Computed values

According to hybrid DFT (HSE06), interstitial Ru in diamond cubic Si (Fd-3m) (charge -1, spin 1/2, about D2d symmetry, nucleus: Si with 4 Si at 2.31 to 2.38 Å and 1 Ru at 2.44 Å, 2.44 Å from the atom with the most spin, mean of 4 alike) (remark: the isotropic part lacks core polarization) has a ²⁹Si Fermi contact term of -8.11 MHz and a b(²⁹Si) (A∥ = a + 2b) of -8.38 MHz.